{"formula": "ordered Ga0.5Al0.5P", "sg": "P21/m", "case": "Ge-on-P substitution (GeP) (next to 2 Al, 1 Ga and 1 P), site fraction 1/16", "xc": "r2SCAN meta-GGA", "lattice constant a [Å]": 6.681, "lattice constant b [Å]": 3.869, "lattice constant c [Å]": 6.862, "mean distance from the doped site to its 4 nearest neighbours [Å]": 2.414, "change in volume per atom [%]": 0.907}
{"formula": "Ti2NbZn", "sg": "P4/mmm", "xc": "r2SCAN meta-GGA", "lattice constant a [Å]": 4.065, "lattice constant c [Å]": 3.937}
{"formula": "HfWSi", "sg": "Pnma", "xc": "r2SCAN meta-GGA", "lattice constant a [Å]": 6.902, "lattice constant b [Å]": 3.503, "lattice constant c [Å]": 8.149, "density [g/cm³]": 13.16, "mean distance to the nearest neighbour [Å]": 2.579, "shortest distance between two atoms [Å]": 2.514}
{"formula": "Sr3Ga8", "sg": "C2/m", "case": "Sn substituting for Ga (site 2 of 4), 1 in 24", "xc": "r2SCAN meta-GGA", "lattice constant a [Å]": 6.340, "lattice constant b [Å]": 25.85, "lattice constant c [Å]": 4.358, "mean distance from the doped site to its 3 nearest neighbours [Å]": 2.646, "change in volume per atom [%]": 1.212}